formula & system & functional & remark & vacancy-hop activation energy relative to Ru self-diffusion (migration barrier difference minus binding energy) [eV] \\
\hline
substitutional Sb on the Ru site in amorphous Ru$_{50}$Ta$_{50}$ & averaged over sites & r²SCAN & this method missed its lab check; a learned potential made the glass; only 1 site gave a value; sites were chosen for an easy hop of the host's atom & -0.74 \\
substitutional Hf on the Ru site in amorphous Ru$_{50}$Ti$_{50}$ & averaged over sites & RPBE on r²SCAN geometries & the same calculation in r2SCAN missed its lab check; a learned potential made the glass; some hops end in hardly any well; only 2 sites gave a value; sites were chosen for an easy hop of the host's atom & -0.14 \\